Crystal & Symmetry & System & Theory & Remark & Result \\
\hline
ideal beta-cristobalite GeO2 & Fd-3m & +1% biaxial strain in the (110) plane & PET-OMat-S (machine-learned potential) & - & energy relative to the unstrained cell 2.246 meV/atom; mean in-plane stress, positive in tension 1.682 GPa \\
cubic boron monoarsenide & F$\bar{4}$3m & +3.38% shear strain between [001] and [110] & PBE & - & energy relative to the unstrained cell 7.198 meV/atom; shear stress 4.870 GPa \\
PtZrS$_{4}$ & P2/m & +1.2% uniaxial strain along [010] & PBE+D3(BJ) & - & energy relative to the unstrained cell 1.268 meV/atom; uniaxial stress, positive in tension 1.760 GPa \\
ordered PtGe$_{0.5}$Si$_{0.5}$ & Pmn2$_{1}$ & +2% biaxial strain in the (010) plane, other dimensions held & PBE & doubtful: it includes the strain energy of another functional's geometry & energy relative to the unstrained cell -9.727 meV/atom \\
MgCd2HgTe4 & Cm & -2.4% uniaxial strain along [001] & MACE-MPA-0 (machine-learned potential) & - & energy relative to the unstrained cell 2.290 meV/atom; uniaxial stress, positive in tension -0.818 GPa \\
CdBrI & - & atomically thin sheet, -0.8% biaxial strain in its plane & PBE & - & energy relative to the unstrained cell 0.736 meV/atom; mean in-plane stress, positive in tension -0.281 N/m \\
rhombohedral BaTiO3 & R3m & -1% uniaxial strain along [0001] & PBE & - & energy relative to the unstrained cell 0.959 meV/atom; uniaxial stress, positive in tension -2.027 GPa \\
Hf$_{4}$ScN$_{5}$ & I4/m & -3% uniaxial strain along [110], other dimensions held & SevenNet-l3i5 (machine-learned potential) & - & energy relative to the unstrained cell 14.70 meV/atom; uniaxial stress, positive in tension -13.93 GPa \\
ordered CuIn$_{0.5}$Ga$_{0.5}$O$_{2}$ & P$\bar{3}$m1 & -2% uniaxial strain along [0001] & MACE-MPA-0 (machine-learned potential) & - & energy relative to the unstrained cell 4.584 meV/atom; uniaxial stress, positive in tension -5.695 GPa \\
TlYBr$_{4}$ & Cmmm & +2.25% uniaxial strain along [001] & PET-OMAD-S (machine-learned potential) & - & energy relative to the unstrained cell 1.433 meV/atom; uniaxial stress, positive in tension 0.545 GPa \\
2H-copper(I) aluminate & - & -3% uniaxial strain along [0001] & rigid-ion Morse (force field) & - & energy relative to the unstrained cell 23.14 meV/atom; uniaxial stress, positive in tension -25.95 GPa \\
ordered Ga$_{0.5}$Al$_{0.5}$P & R3m & -3% biaxial strain in the (0001) plane & LDA & - & energy relative to the unstrained cell 22.81 meV/atom; mean in-plane stress, positive in tension -6.236 GPa \\